DFT results

WMoSeTe3 (P-3m1), Cl substituting for Te (site 2 of 3), 1 in 18 by rev-vdW-DF2 => computed HOMO-LUMO gap 0.000 eV
trigonal W2S3Se (P3m1), vanadium incorporated on the W sublattice (next to 6 S), 25% V by LDA+U => computed HOMO-LUMO gap 0.000 eV
trigonal GeSi2 (P-3m1), Bi_{Ge} defect, under +1% of biaxial strain in the (0001) plane ({111} on the underlying cubic axes), 1 in 8 by DFT-PBEsol => computed HOMO-LUMO gap 0.000 eV
monoclinic Y2Sc3N5 (C2/m), Y_{Sc} (q = 0) defect (site 2 of 2), 30-atom cell by DFT-PBEsol => computed HOMO-LUMO gap 0.000 eV
trigonal WMoS4 (P-3m1), Va_{W} (q = 0) defect, 48-atom cell by DFT (LDA) => computed HOMO-LUMO gap 0.000 eV
monoclinic Ba2H6CoO6 (P2_1/c) by DFT-HSE06 => computed HOMO-LUMO gap 4.635 eV, largest atomic spin magnetic moment 2.590 μ_B
KMo3Se3 (P63/m) by r2SCAN+D3(BJ)-ATM => computed HOMO-LUMO gap 0.000 eV
GeSi5 (C2/m), P substituting for Si (site 2 of 5), 1 in 30 by DFT-PBE => computed HOMO-LUMO gap 0.000 eV
Al4N3P (P-43m), neutral H interstitial, 64-atom cell by DFT-PBEsol => computed HOMO-LUMO gap 0.000 eV
tetragonal Cs2LiInCl4 (P4mm), S_{Cl} defect (next to 1 Li), 1 in 16 by r2SCAN0 => computed HOMO-LUMO gap 2.775 eV, net magnetic moment of the simulation cell (spin only) 1 μ_B, largest atomic spin magnetic moment 0.520 μ_B
InGaAlAs3 (P1), neutral In-on-As antisite (site 3 of 6), 24-atom cell by DFT (LDA) => computed HOMO-LUMO gap 0.000 eV
trigonal S (P3_221), As_{S} defect, 1 in 27 by HSE06@PBE => computed HOMO-LUMO gap 1.720 eV, net magnetic moment of the simulation cell (spin only) 1 μ_B, largest atomic spin magnetic moment 0.276 μ_B
In5PAs3Sb (Cm) by DFT-PBEsol => computed HOMO-LUMO gap 0.000 eV
rhombohedral Sc4InN5 (R-3m), Hf_{Sc} defect (site 1 of 2), 25% Hf by DFT (LDA) => computed HOMO-LUMO gap 0.000 eV
rhombohedral Al2NP (R3m), Li_{i} (q = 0) defect, under +0.75% of biaxial strain in the (0001) plane (on the ordered crystal's own axes), 28-atom cell by DFT-PBE => computed HOMO-LUMO gap 0.000 eV, computed largest gap near EF 0.249 eV
chalcopyrite CuGaSe2 (I-42d), neutral Cu interstitial, 32-atom cell by DFT (LDA) => computed HOMO-LUMO gap 0.000 eV